- clinopyroxene NaInGe2O6, neutral F interstitial, 40-atom supercell: HISS computed max. energy gap near E_F 4.287 eV, computed energy gap between occupied and unoccupied states 4.287 eV, net spin magnetisation per cell 1 μ_B, highest spin moment of any atom 0.802 μ_B